{"formula": "amorphous InGaZnO4 of low density (5.53 g/cm³)", "case": "O atom (bonded to 2 In and 2 Ga; 3.17 Å from the defect) at an O vacancy (charge 0; the missing O was bonded to 2 In and 1 Zn; nearest metals In at 1.6 Å, In at 1.9 Å, Zn at 3.4 Å, Zn at 3.4 Å and Zn at 3.5 Å)", "xc": "LAK on r2SCAN geometries", "remark": "such values missed their lab check; a learned potential made the glass; the sign means little, as η is near 1", "NQCC C_Q for ¹⁷O [MHz]": 2.39}